Computed values

crystal & symmetry & case & functional & remark & result \\
\hline
YAuInAl$_{4}$ & P4/mmm & - & PBEsol & - & bulk modulus 83 GPa \\
Sr$_{2}$AlGa$_{3}$S$_{4}$Se$_{4}$ & Pm & - & r2SCAN & - & static permittivity 9.2 \\
Pd$_{9}$InSb$_{2}$ & P-3m1 & +2.25% shear deformation between [0001] and [1-100] & r2SCAN & - & mean distance to the nearest neighbour 2.813 Å; shortest distance from Sb to its first shell of neighbours 2.802 Å; longest distance from Sb to its first shell of neighbours 2.896 Å \\
ScGaAl$_{2}$N$_{4}$ & P3m1 & under uniaxial strain of +1% in the [0001] direction, other dimensions fixed & r²SCAN0 & - & theoretical smallest direct gap 5.239 eV \\
In2GaAlP3Sb & Cm & - & PBE0 & - & volume 24.9 Å³ per atom \\
SrCuO$_{6}$I & P312 & under uniaxial strain of +1.5% in the [1-100] direction, other dimensions fixed & SevenNet-0+D3(BJ) (machine-learned potential) & without LO-TO splitting & top optical phonon 634 cm⁻¹ \\
InGaAl2N4 & Cm & - & HSE06 & - & theoretical band gap 2.97 eV \\
Be$_{2}$SrAs$_{2}$ & P-3m1 & - & r2SCAN & - & density 4.422 g/cm³; mean distance to the nearest neighbour 2.479 Å; lattice constant a 3.950 Å; mean distance from the Be site to its 11 nearest neighbours 2.955 Å \\